Calculated properties

gaseous Co(acac)(C2H4) (name: (acetylacetonato)(ethylene)cobalt) was studied in G0W0@ωB97X-D3(BJ)//ωB97X-D3(BJ) (remark: not checked against measurements), where its binding energy of occupied level 37 counted down from the HOMO, degenerate levels counted once equals 19.4 eV, its binding energy of occupied level 38 counted down from the HOMO, degenerate levels counted once equals 22.4 eV, its binding energy of occupied level 39 counted down from the HOMO, degenerate levels counted once equals 23.9 eV, its binding energy of occupied level 40 counted down from the HOMO, degenerate levels counted once equals 24.3 eV, its binding energy of occupied level 41 counted down from the HOMO, degenerate levels counted once equals 24.4 eV and its binding energy of occupied level 42 counted down from the HOMO, degenerate levels counted once equals 31.2 eV.